At the Boltzmann equation in r2SCAN+rVV10, with W's mass set to 96 level, W₂SiS₆ (space group P-3m1, No. 164) (temperature: 300, mass of: W, mass: 96.0) shows an average lattice thermal conductivity at 300 K (BTE, r2SCAN) with the atomic mass of one element changed of 63.00 W/m·K, a lattice thermal conductivity along the most conductive direction at 300 K (BTE, r2SCAN, atomic mass of one element changed) of 93.81 W/m·K, a lowest directional κ_L at 300 K (r2SCAN, phonon BTE, mass of one element altered) of 1.40 W/m·K, a ratio of κ_ph along the most conductive direction to that along the least conductive at 300 K with one element assigned a different mass (Boltzmann transport, r²SCAN meta-GGA) of 67.16, an isotopically pure average lattice thermal conductivity at 300 K (r2SCAN, BTE, one element's mass changed) of 65.56 W/m·K and a mean relative phonon linewidth at 300 K (BTE, r2SCAN, one element's mass changed) of 0.40 %. According to Boltzmann equation in r2SCAN, with Ge's mass set to 118.7, PaCoGe (space group F-43m) (temperature: 300, mass of: Ge, mass: 118.7) has an average lattice thermal conductivity at 300 K (BTE, r2SCAN) with the atomic mass of one element changed of 2.53 W/m·K, a lattice thermal conductivity along the most conductive direction at 300 K (BTE, r2SCAN, atomic mass of one element changed) of 2.53 W/m·K, a lowest directional κ_L at 300 K (r2SCAN, phonon BTE, mass of one element altered) of 2.53 W/m·K, a ratio of κ_ph along the most conductive direction to that along the least conductive at 300 K with one element assigned a different mass (Boltzmann transport, r²SCAN meta-GGA) of 1.00, an isotopically pure average lattice thermal conductivity at 300 K (r2SCAN, BTE, one element's mass changed) of 2.58 W/m·K and a mean relative phonon linewidth at 300 K (BTE, r2SCAN, one element's mass changed) of 4.10 %. According to Boltzmann equation in r2SCAN, with Be's mass set to 22.2, wurtzite BeSe (temperature: 300, mass of: Be, mass: 22.2) has an average lattice thermal conductivity at 300 K (BTE, r2SCAN) with the atomic mass of one element changed of 52.63 W/m·K, a lattice thermal conductivity along the most conductive direction at 300 K (BTE, r2SCAN, atomic mass of one element changed) of 53.23 W/m·K, a lowest directional κ_L at 300 K (r2SCAN, phonon BTE, mass of one element altered) of 51.43 W/m·K, a ratio of κ_ph along the most conductive direction to that along the least conductive at 300 K with one element assigned a different mass (Boltzmann transport, r²SCAN meta-GGA) of 1.04, an isotopically pure average lattice thermal conductivity at 300 K (r2SCAN, BTE, one element's mass changed) of 61.01 W/m·K and a mean relative phonon linewidth at 300 K (BTE, r2SCAN, one element's mass changed) of 0.39 %. At the Boltzmann equation in r2SCAN, with Cd's mass set to 200.6 level, CdMnS₂ (space group P3m1, No. 156) (temperature: 300, mass of: Cd, mass: 200.6) (remark: without scattering by spins) shows an average lattice thermal conductivity at 300 K (BTE, r2SCAN) with the atomic mass of one element changed of 6.14 W/m·K, a lattice thermal conductivity along the most conductive direction at 300 K (BTE, r2SCAN, atomic mass of one element changed) of 7.46 W/m·K, a lowest directional κ_L at 300 K (r2SCAN, phonon BTE, mass of one element altered) of 3.50 W/m·K, a ratio of κ_ph along the most conductive direction to that along the least conductive at 300 K with one element assigned a different mass (Boltzmann transport, r²SCAN meta-GGA) of 2.13, an isotopically pure average lattice thermal conductivity at 300 K (r2SCAN, BTE, one element's mass changed) of 6.28 W/m·K and a κ_L along a at 300 K (BTE, r2SCAN, one element's mass modified) of 7.46 W/m·K. At the Boltzmann equation in r2SCAN+rVV10, with Ga's mass set to 27 level, Sr₄Ga₈Ge₁₅ (space group R3, No. 146) (temperature: 300, mass of: Ga, mass: 27.0) shows an average lattice thermal conductivity at 300 K (BTE, r2SCAN) with the atomic mass of one element changed of 0.40 W/m·K, a lattice thermal conductivity along the most conductive direction at 300 K (BTE, r2SCAN, atomic mass of one element changed) of 0.42 W/m·K, a lowest directional κ_L at 300 K (r2SCAN, phonon BTE, mass of one element altered) of 0.39 W/m·K, a ratio of κ_ph along the most conductive direction to that along the least conductive at 300 K with one element assigned a different mass (Boltzmann transport, r²SCAN meta-GGA) of 1.09, an isotopically pure average lattice thermal conductivity at 300 K (r2SCAN, BTE, one element's mass changed) of 0.40 W/m·K and a mean relative phonon linewidth at 300 K (BTE, r2SCAN, one element's mass changed) of 5.00 %. At the Boltzmann equation in r2SCAN+rVV10, with W's mass set to 96 level, ordered W₀.₅Mo₀.₅S₂ (space group P-6m2, No. 187) (temperature: 300, mass of: W, mass: 96.0) shows an average lattice thermal conductivity at 300 K (BTE, r2SCAN) with the atomic mass of one element changed of 79.54 W/m·K, a lattice thermal conductivity along the most conductive direction at 300 K (BTE, r2SCAN, atomic mass of one element changed) of 117.59 W/m·K, a lowest directional κ_L at 300 K (r2SCAN, phonon BTE, mass of one element altered) of 3.45 W/m·K, a ratio of κ_ph along the most conductive direction to that along the least conductive at 300 K with one element assigned a different mass (Boltzmann transport, r²SCAN meta-GGA) of 34.10, an isotopically pure average lattice thermal conductivity at 300 K (r2SCAN, BTE, one element's mass changed) of 88.66 W/m·K and a mean relative phonon linewidth at 300 K (BTE, r2SCAN, one element's mass changed) of 0.19 %. According to Boltzmann equation in r2SCAN, with Nb's mass set to 58.9, lithium niobite (LiNbO₂) (temperature: 300, mass of: Nb, mass: 58.9) has an average lattice thermal conductivity at 300 K (BTE, r2SCAN) with the atomic mass of one element changed of 18.07 W/m·K, a lattice thermal conductivity along the most conductive direction at 300 K (BTE, r2SCAN, atomic mass of one element changed) of 24.19 W/m·K, a lowest directional κ_L at 300 K (r2SCAN, phonon BTE, mass of one element altered) of 5.83 W/m·K, a ratio of κ_ph along the most conductive direction to that along the least conductive at 300 K with one element assigned a different mass (Boltzmann transport, r²SCAN meta-GGA) of 4.15, an isotopically pure average lattice thermal conductivity at 300 K (r2SCAN, BTE, one element's mass changed) of 18.54 W/m·K and a mean relative phonon linewidth at 300 K (BTE, r2SCAN, one element's mass changed) of 1.60 %. At the Boltzmann equation in r2SCAN, with Be's mass set to 24.3 level, BeAl2SiN4 (space group I-42m) (temperature: 300, grain: 20, mass of: Be, mass: 24.3) shows an average lattice thermal conductivity at 300 K (BTE, r2SCAN) with the atomic mass of one element changed of 73.11 W/m·K, a lattice thermal conductivity along the most conductive direction at 300 K (BTE, r2SCAN, atomic mass of one element changed) of 74.53 W/m·K, a lowest directional κ_L at 300 K (r2SCAN, phonon BTE, mass of one element altered) of 72.40 W/m·K, a ratio of κ_ph along the most conductive direction to that along the least conductive at 300 K with one element assigned a different mass (Boltzmann transport, r²SCAN meta-GGA) of 1.03, an isotopically pure average lattice thermal conductivity at 300 K (r2SCAN, BTE, one element's mass changed) of 73.51 W/m·K and a mean relative phonon linewidth at 300 K (BTE, r2SCAN, one element's mass changed) of 0.38 %. At the Boltzmann equation in r2SCAN, with Zn's mass set to 200.6 level, ZnAl₂GeSb₄ (space group I-42m, No. 121) (temperature: 300, mass of: Zn, mass: 200.6) shows an average lattice thermal conductivity at 300 K (BTE, r2SCAN) with the atomic mass of one element changed of 10.75 W/m·K, a lattice thermal conductivity along the most conductive direction at 300 K (BTE, r2SCAN, atomic mass of one element changed) of 11.22 W/m·K, a lowest directional κ_L at 300 K (r2SCAN, phonon BTE, mass of one element altered) of 9.81 W/m·K, a ratio of κ_ph along the most conductive direction to that along the least conductive at 300 K with one element assigned a different mass (Boltzmann transport, r²SCAN meta-GGA) of 1.14, an isotopically pure average lattice thermal conductivity at 300 K (r2SCAN, BTE, one element's mass changed) of 11.57 W/m·K and a mean relative phonon linewidth at 300 K (BTE, r2SCAN, one element's mass changed) of 0.53 %. According to Boltzmann equation in r2SCAN, with Mg's mass set to 200, MgAu₂O₄ (space group C2/c, No. 15) (temperature: 300, mass of: Mg, mass: 200.0) has an average lattice thermal conductivity at 300 K (BTE, r2SCAN) with the atomic mass of one element changed of 3.74 W/m·K, a lattice thermal conductivity along the most conductive direction at 300 K (BTE, r2SCAN, atomic mass of one element changed) of 4.32 W/m·K, a lowest directional κ_L at 300 K (r2SCAN, phonon BTE, mass of one element altered) of 3.44 W/m·K, a ratio of κ_ph along the most conductive direction to that along the least conductive at 300 K with one element assigned a different mass (Boltzmann transport, r²SCAN meta-GGA) of 1.26, an isotopically pure average lattice thermal conductivity at 300 K (r2SCAN, BTE, one element's mass changed) of 3.78 W/m·K and a mean relative phonon linewidth at 300 K (BTE, r2SCAN, one element's mass changed) of 1.84 %. At the Boltzmann equation in r2SCAN+D4, with Y's mass set to 168.9 level, TmYO₂Cl₂ (space group P3m1, No. 156) (temperature: 300, mass of: Y, mass: 168.9) shows an average lattice thermal conductivity at 300 K (BTE, r2SCAN) with the atomic mass of one element changed of 12.17 W/m·K, an isotopically pure average lattice thermal conductivity at 300 K (r2SCAN, BTE, one element's mass changed) of 12.27 W/m·K, a mean relative phonon linewidth at 300 K (BTE, r2SCAN, one element's mass changed) of 1.10 %, a share of κ_lat due to interband phonon tunnelling at 300 K (r2SCAN, Boltzmann equation, mass substitution on one element) of 1.00 %, a relative weight of four-phonon processes in the scattering of heat-conducting phonons at 300 K after changing the mass of one atomic species (r2SCAN Boltzmann transport) of 4.0 % and a phonon mean free path at 50% cumulative lattice thermal conductivity at 300 K (BTE, r2SCAN, one element's mass changed) of 42.9 nm. At the Boltzmann equation in r2SCAN+rVV10, with Li's mass set to 1 level, LiBTe₂ (space group I-42d, No. 122) (temperature: 300, mass of: Li, mass: 1.0) shows an average lattice thermal conductivity at 300 K (BTE, r2SCAN) with the atomic mass of one element changed of 7.79 W/m·K, a lattice thermal conductivity along the most conductive direction at 300 K (BTE, r2SCAN, atomic mass of one element changed) of 8.64 W/m·K, a lowest directional κ_L at 300 K (r2SCAN, phonon BTE, mass of one element altered) of 7.36 W/m·K, a ratio of κ_ph along the most conductive direction to that along the least conductive at 300 K with one element assigned a different mass (Boltzmann transport, r²SCAN meta-GGA) of 1.17, an isotopically pure average lattice thermal conductivity at 300 K (r2SCAN, BTE, one element's mass changed) of 8.14 W/m·K and a mean relative phonon linewidth at 300 K (BTE, r2SCAN, one element's mass changed) of 0.94 %. According to Boltzmann equation in r2SCAN, with Y's mass set to 138.9, pyrochlore Y₂Pt₂O₇ (temperature: 300, mass of: Y, mass: 138.9) has an average lattice thermal conductivity at 300 K (BTE, r2SCAN) with the atomic mass of one element changed of 18.93 W/m·K, a lattice thermal conductivity along the most conductive direction at 300 K (BTE, r2SCAN, atomic mass of one element changed) of 18.93 W/m·K, a lowest directional κ_L at 300 K (r2SCAN, phonon BTE, mass of one element altered) of 18.93 W/m·K, a ratio of κ_ph along the most conductive direction to that along the least conductive at 300 K with one element assigned a different mass (Boltzmann transport, r²SCAN meta-GGA) of 1.00, an isotopically pure average lattice thermal conductivity at 300 K (r2SCAN, BTE, one element's mass changed) of 18.96 W/m·K and a mean relative phonon linewidth at 300 K (BTE, r2SCAN, one element's mass changed) of 1.30 %. According to Boltzmann equation in r2SCAN+rVV10, with Cd's mass set to 65.4, chalcopyrite CdSnP₂ (temperature: 300, mass of: Cd, mass: 65.4) has an average lattice thermal conductivity at 300 K (BTE, r2SCAN) with the atomic mass of one element changed of 23.59 W/m·K, a lattice thermal conductivity along the most conductive direction at 300 K (BTE, r2SCAN, atomic mass of one element changed) of 24.71 W/m·K, a lowest directional κ_L at 300 K (r2SCAN, phonon BTE, mass of one element altered) of 23.03 W/m·K, a ratio of κ_ph along the most conductive direction to that along the least conductive at 300 K with one element assigned a different mass (Boltzmann transport, r²SCAN meta-GGA) of 1.07, an isotopically pure average lattice thermal conductivity at 300 K (r2SCAN, BTE, one element's mass changed) of 24.94 W/m·K and a mean relative phonon linewidth at 300 K (BTE, r2SCAN, one element's mass changed) of 0.46 %. According to Boltzmann equation in r2SCAN, with Co's mass set to 65.4, Be₃CoS₄ (space group P-43m, No. 215) (temperature: 300, mass of: Co, mass: 65.4) (remark: without scattering by spins) has an average lattice thermal conductivity at 300 K (BTE, r2SCAN) with the atomic mass of one element changed of 51.98 W/m·K, a lattice thermal conductivity along the most conductive direction at 300 K (BTE, r2SCAN, atomic mass of one element changed) of 51.98 W/m·K, a lowest directional κ_L at 300 K (r2SCAN, phonon BTE, mass of one element altered) of 51.98 W/m·K, a ratio of κ_ph along the most conductive direction to that along the least conductive at 300 K with one element assigned a different mass (Boltzmann transport, r²SCAN meta-GGA) of 1.00, an isotopically pure average lattice thermal conductivity at 300 K (r2SCAN, BTE, one element's mass changed) of 53.05 W/m·K and a κ_L along a at 300 K (BTE, r2SCAN, one element's mass modified) of 51.98 W/m·K. According to Boltzmann equation in r2SCAN, with Zn's mass set to 9, ZnTe (space group F-43m) (temperature: 300, mass of: Zn, mass: 9.0) has an average lattice thermal conductivity at 300 K (BTE, r2SCAN) with the atomic mass of one element changed of 35.73 W/m·K, a lattice thermal conductivity along the most conductive direction at 300 K (BTE, r2SCAN, atomic mass of one element changed) of 35.73 W/m·K, a lowest directional κ_L at 300 K (r2SCAN, phonon BTE, mass of one element altered) of 35.73 W/m·K, a ratio of κ_ph along the most conductive direction to that along the least conductive at 300 K with one element assigned a different mass (Boltzmann transport, r²SCAN meta-GGA) of 1.00, an isotopically pure average lattice thermal conductivity at 300 K (r2SCAN, BTE, one element's mass changed) of 38.31 W/m·K and a mean relative phonon linewidth at 300 K (BTE, r2SCAN, one element's mass changed) of 1.30 %. According to Boltzmann equation in r2SCAN, with Ga's mass set to 27, ordered Ga₀.₅Al₁.₅O₃ (space group R3, No. 146) (temperature: 300, grain: 20, mass of: Ga, mass: 27.0) has an average lattice thermal conductivity at 300 K (BTE, r2SCAN) with the atomic mass of one element changed of 26.57 W/m·K, a lattice thermal conductivity along the most conductive direction at 300 K (BTE, r2SCAN, atomic mass of one element changed) of 27.37 W/m·K, a lowest directional κ_L at 300 K (r2SCAN, phonon BTE, mass of one element altered) of 26.16 W/m·K, a ratio of κ_ph along the most conductive direction to that along the least conductive at 300 K with one element assigned a different mass (Boltzmann transport, r²SCAN meta-GGA) of 1.05, an isotopically pure average lattice thermal conductivity at 300 K (r2SCAN, BTE, one element's mass changed) of 26.64 W/m·K and a mean relative phonon linewidth at 300 K (BTE, r2SCAN, one element's mass changed) of 0.89 %. At the Boltzmann equation in r2SCAN, with Hf's mass set to 48 level, HfNb₃O₆ (space group R-3, No. 148) (temperature: 300, grain: 50, mass of: Hf, mass: 48.0) shows an average lattice thermal conductivity at 300 K (BTE, r2SCAN) with the atomic mass of one element changed of 14.72 W/m·K, a lattice thermal conductivity along the most conductive direction at 300 K (BTE, r2SCAN, atomic mass of one element changed) of 16.30 W/m·K, a lowest directional κ_L at 300 K (r2SCAN, phonon BTE, mass of one element altered) of 13.94 W/m·K, a ratio of κ_ph along the most conductive direction to that along the least conductive at 300 K with one element assigned a different mass (Boltzmann transport, r²SCAN meta-GGA) of 1.17, an isotopically pure average lattice thermal conductivity at 300 K (r2SCAN, BTE, one element's mass changed) of 14.73 W/m·K and a mean relative phonon linewidth at 300 K (BTE, r2SCAN, one element's mass changed) of 0.86 %. According to Boltzmann equation in r2SCAN+rVV10, with Mg's mass set to 112.4, MgSb₂ (space group I4₁22, No. 98) (temperature: 300, mass of: Mg, mass: 112.4) has an average lattice thermal conductivity at 300 K (BTE, r2SCAN) with the atomic mass of one element changed of 2.12 W/m·K, a lattice thermal conductivity along the most conductive direction at 300 K (BTE, r2SCAN, atomic mass of one element changed) of 2.74 W/m·K, a lowest directional κ_L at 300 K (r2SCAN, phonon BTE, mass of one element altered) of 1.82 W/m·K, a ratio of κ_ph along the most conductive direction to that along the least conductive at 300 K with one element assigned a different mass (Boltzmann transport, r²SCAN meta-GGA) of 1.51, an isotopically pure average lattice thermal conductivity at 300 K (r2SCAN, BTE, one element's mass changed) of 2.14 W/m·K and a mean relative phonon linewidth at 300 K (BTE, r2SCAN, one element's mass changed) of 1.60 %. At the Boltzmann equation in r2SCAN, with Rh's mass set to 27 level, RhBO3 (space group P63/m) (temperature: 300, mass of: Rh, mass: 27.0) shows an average lattice thermal conductivity at 300 K (BTE, r2SCAN) with the atomic mass of one element changed of 49.37 W/m·K, a lattice thermal conductivity along the most conductive direction at 300 K (BTE, r2SCAN, atomic mass of one element changed) of 64.62 W/m·K, a lowest directional κ_L at 300 K (r2SCAN, phonon BTE, mass of one element altered) of 41.74 W/m·K, a ratio of κ_ph along the most conductive direction to that along the least conductive at 300 K with one element assigned a different mass (Boltzmann transport, r²SCAN meta-GGA) of 1.55, an isotopically pure average lattice thermal conductivity at 300 K (r2SCAN, BTE, one element's mass changed) of 49.67 W/m·K and a mean relative phonon linewidth at 300 K (BTE, r2SCAN, one element's mass changed) of 0.80 %. At the Boltzmann equation in r2SCAN+rVV10, with Ge's mass set to 32 level, GeOsS (space group Pmn2₁, No. 31) (temperature: 300, mass of: Ge, mass: 32.0) shows an average lattice thermal conductivity at 300 K (BTE, r2SCAN) with the atomic mass of one element changed of 29.14 W/m·K, a lattice thermal conductivity along the most conductive direction at 300 K (BTE, r2SCAN, atomic mass of one element changed) of 31.90 W/m·K, a lowest directional κ_L at 300 K (r2SCAN, phonon BTE, mass of one element altered) of 27.51 W/m·K, a ratio of κ_ph along the most conductive direction to that along the least conductive at 300 K with one element assigned a different mass (Boltzmann transport, r²SCAN meta-GGA) of 1.16, an isotopically pure average lattice thermal conductivity at 300 K (r2SCAN, BTE, one element's mass changed) of 30.39 W/m·K and a mean relative phonon linewidth at 300 K (BTE, r2SCAN, one element's mass changed) of 0.40 %. According to Boltzmann equation in r2SCAN, with O's mass set to 64, CaTa₂O₄ (space group Pbcm, No. 57) (temperature: 300, mass of: O, mass: 64.0) has an average lattice thermal conductivity at 300 K (BTE, r2SCAN) with the atomic mass of one element changed of 21.21 W/m·K, a lattice thermal conductivity along the most conductive direction at 300 K (BTE, r2SCAN, atomic mass of one element changed) of 28.95 W/m·K, a lowest directional κ_L at 300 K (r2SCAN, phonon BTE, mass of one element altered) of 6.24 W/m·K, a ratio of κ_ph along the most conductive direction to that along the least conductive at 300 K with one element assigned a different mass (Boltzmann transport, r²SCAN meta-GGA) of 4.64, an isotopically pure average lattice thermal conductivity at 300 K (r2SCAN, BTE, one element's mass changed) of 21.52 W/m·K and a mean relative phonon linewidth at 300 K (BTE, r2SCAN, one element's mass changed) of 0.39 %. According to Boltzmann equation in r2SCAN, with Zn's mass set to 9, ZnBeO2 (space group I-42d) (temperature: 300, grain: 20, mass of: Zn, mass: 9.0) has an average lattice thermal conductivity at 300 K (BTE, r2SCAN) with the atomic mass of one element changed of 77.18 W/m·K, a lattice thermal conductivity along the most conductive direction at 300 K (BTE, r2SCAN, atomic mass of one element changed) of 80.22 W/m·K, a lowest directional κ_L at 300 K (r2SCAN, phonon BTE, mass of one element altered) of 71.12 W/m·K, a ratio of κ_ph along the most conductive direction to that along the least conductive at 300 K with one element assigned a different mass (Boltzmann transport, r²SCAN meta-GGA) of 1.13, an isotopically pure average lattice thermal conductivity at 300 K (r2SCAN, BTE, one element's mass changed) of 78.53 W/m·K and a mean relative phonon linewidth at 300 K (BTE, r2SCAN, one element's mass changed) of 0.39 %. At the Boltzmann equation in r2SCAN, with Be's mass set to 24.3 level, KBeH₃ (space group P6₃/mmc, No. 194) (temperature: 300, mass of: Be, mass: 24.3) shows an average lattice thermal conductivity at 300 K (BTE, r2SCAN) with the atomic mass of one element changed of 8.01 W/m·K, a lattice thermal conductivity along the most conductive direction at 300 K (BTE, r2SCAN, atomic mass of one element changed) of 15.72 W/m·K, a lowest directional κ_L at 300 K (r2SCAN, phonon BTE, mass of one element altered) of 4.16 W/m·K, a ratio of κ_ph along the most conductive direction to that along the least conductive at 300 K with one element assigned a different mass (Boltzmann transport, r²SCAN meta-GGA) of 3.78, an isotopically pure average lattice thermal conductivity at 300 K (r2SCAN, BTE, one element's mass changed) of 8.09 W/m·K and a mean relative phonon linewidth at 300 K (BTE, r2SCAN, one element's mass changed) of 4.40 %. According to Boltzmann equation in r2SCAN+rVV10, with Li's mass set to 1, 2H-LiTaSe₂ (temperature: 300, mass of: Li, mass: 1.0) has an average lattice thermal conductivity at 300 K (BTE, r2SCAN) with the atomic mass of one element changed of 12.84 W/m·K, a lattice thermal conductivity along the most conductive direction at 300 K (BTE, r2SCAN, atomic mass of one element changed) of 16.69 W/m·K, a lowest directional κ_L at 300 K (r2SCAN, phonon BTE, mass of one element altered) of 5.13 W/m·K, a ratio of κ_ph along the most conductive direction to that along the least conductive at 300 K with one element assigned a different mass (Boltzmann transport, r²SCAN meta-GGA) of 3.26, an isotopically pure average lattice thermal conductivity at 300 K (r2SCAN, BTE, one element's mass changed) of 13.85 W/m·K and a mean relative phonon linewidth at 300 K (BTE, r2SCAN, one element's mass changed) of 1.88 %. At the Boltzmann equation in r2SCAN, with B's mass set to 27 level, CuBO2 (space group I-4m2) (temperature: 300, mass of: B, mass: 27.0) shows an average lattice thermal conductivity at 300 K (BTE, r2SCAN) with the atomic mass of one element changed of 84.80 W/m·K, a lattice thermal conductivity along the most conductive direction at 300 K (BTE, r2SCAN, atomic mass of one element changed) of 97.84 W/m·K, a lowest directional κ_L at 300 K (r2SCAN, phonon BTE, mass of one element altered) of 58.73 W/m·K, a ratio of κ_ph along the most conductive direction to that along the least conductive at 300 K with one element assigned a different mass (Boltzmann transport, r²SCAN meta-GGA) of 1.67, an isotopically pure average lattice thermal conductivity at 300 K (r2SCAN, BTE, one element's mass changed) of 93.13 W/m·K and a mean relative phonon linewidth at 300 K (BTE, r2SCAN, one element's mass changed) of 0.59 %. According to Boltzmann equation in r2SCAN, with Sc's mass set to 115, ordered Sc₀.₅In₀.₅N (space group P-6m2, No. 187) (temperature: 300, mass of: Sc, mass: 115.0) has an average lattice thermal conductivity at 300 K (BTE, r2SCAN) with the atomic mass of one element changed of 31.35 W/m·K, a lattice thermal conductivity along the most conductive direction at 300 K (BTE, r2SCAN, atomic mass of one element changed) of 39.04 W/m·K, a lowest directional κ_L at 300 K (r2SCAN, phonon BTE, mass of one element altered) of 27.51 W/m·K, a ratio of κ_ph along the most conductive direction to that along the least conductive at 300 K with one element assigned a different mass (Boltzmann transport, r²SCAN meta-GGA) of 1.42, an isotopically pure average lattice thermal conductivity at 300 K (r2SCAN, BTE, one element's mass changed) of 31.39 W/m·K and a mean relative phonon linewidth at 300 K (BTE, r2SCAN, one element's mass changed) of 1.87 %. According to Boltzmann equation in r2SCAN, with N's mass set to 24, orthorhombic ZnSnN₂ (space group Pna2₁, No. 33) (temperature: 300, mass of: N, mass: 24.0) has an average lattice thermal conductivity at 300 K (BTE, r2SCAN) with the atomic mass of one element changed of 38.60 W/m·K, a lattice thermal conductivity along the most conductive direction at 300 K (BTE, r2SCAN, atomic mass of one element changed) of 39.22 W/m·K, a lowest directional κ_L at 300 K (r2SCAN, phonon BTE, mass of one element altered) of 38.22 W/m·K, a ratio of κ_ph along the most conductive direction to that along the least conductive at 300 K with one element assigned a different mass (Boltzmann transport, r²SCAN meta-GGA) of 1.03, an isotopically pure average lattice thermal conductivity at 300 K (r2SCAN, BTE, one element's mass changed) of 40.87 W/m·K and a mean relative phonon linewidth at 300 K (BTE, r2SCAN, one element's mass changed) of 0.83 %. At the Boltzmann equation in r2SCAN, with In's mass set to 31 level, In₂P₃N₇ (space group P-42₁m, No. 113) (temperature: 300, mass of: In, mass: 31.0) shows an average lattice thermal conductivity at 300 K (BTE, r2SCAN) with the atomic mass of one element changed of 3.60 W/m·K, a lattice thermal conductivity along the most conductive direction at 300 K (BTE, r2SCAN, atomic mass of one element changed) of 3.90 W/m·K, a lowest directional κ_L at 300 K (r2SCAN, phonon BTE, mass of one element altered) of 3.01 W/m·K, a ratio of κ_ph along the most conductive direction to that along the least conductive at 300 K with one element assigned a different mass (Boltzmann transport, r²SCAN meta-GGA) of 1.30, an isotopically pure average lattice thermal conductivity at 300 K (r2SCAN, BTE, one element's mass changed) of 3.62 W/m·K and a mean relative phonon linewidth at 300 K (BTE, r2SCAN, one element's mass changed) of 4.28 %. At the Boltzmann equation in r2SCAN, with La's mass set to 157.2 level, hexagonal La₂O₃ (temperature: 300, mass of: La, mass: 157.2) shows an average lattice thermal conductivity at 300 K (BTE, r2SCAN) with the atomic mass of one element changed of 4.02 W/m·K, a lattice thermal conductivity along the most conductive direction at 300 K (BTE, r2SCAN, atomic mass of one element changed) of 4.06 W/m·K, a lowest directional κ_L at 300 K (r2SCAN, phonon BTE, mass of one element altered) of 3.94 W/m·K, a ratio of κ_ph along the most conductive direction to that along the least conductive at 300 K with one element assigned a different mass (Boltzmann transport, r²SCAN meta-GGA) of 1.03, an isotopically pure average lattice thermal conductivity at 300 K (r2SCAN, BTE, one element's mass changed) of 4.02 W/m·K and a mean relative phonon linewidth at 300 K (BTE, r2SCAN, one element's mass changed) of 3.80 %. According to Boltzmann equation in r2SCAN+rVV10, with Pt's mass set to 58.7, PtSiS (space group P213) (temperature: 300, mass of: Pt, mass: 58.7) has an average lattice thermal conductivity at 300 K (BTE, r2SCAN) with the atomic mass of one element changed of 42.20 W/m·K, a lattice thermal conductivity along the most conductive direction at 300 K (BTE, r2SCAN, atomic mass of one element changed) of 42.20 W/m·K, a lowest directional κ_L at 300 K (r2SCAN, phonon BTE, mass of one element altered) of 42.20 W/m·K, a ratio of κ_ph along the most conductive direction to that along the least conductive at 300 K with one element assigned a different mass (Boltzmann transport, r²SCAN meta-GGA) of 1.00, an isotopically pure average lattice thermal conductivity at 300 K (r2SCAN, BTE, one element's mass changed) of 43.44 W/m·K and a mean relative phonon linewidth at 300 K (BTE, r2SCAN, one element's mass changed) of 0.17 %. At the Boltzmann equation in r2SCAN, with Sn's mass set to 28.1 level, Ag2CdSnTe4 (space group I-4) (temperature: 300, mass of: Sn, mass: 28.1) shows an average lattice thermal conductivity at 300 K (BTE, r2SCAN) with the atomic mass of one element changed of 1.29 W/m·K, a lattice thermal conductivity along the most conductive direction at 300 K (BTE, r2SCAN, atomic mass of one element changed) of 1.29 W/m·K, a lowest directional κ_L at 300 K (r2SCAN, phonon BTE, mass of one element altered) of 1.29 W/m·K, a ratio of κ_ph along the most conductive direction to that along the least conductive at 300 K with one element assigned a different mass (Boltzmann transport, r²SCAN meta-GGA) of 1.00, an isotopically pure average lattice thermal conductivity at 300 K (r2SCAN, BTE, one element's mass changed) of 1.30 W/m·K and a mean relative phonon linewidth at 300 K (BTE, r2SCAN, one element's mass changed) of 5.02 %.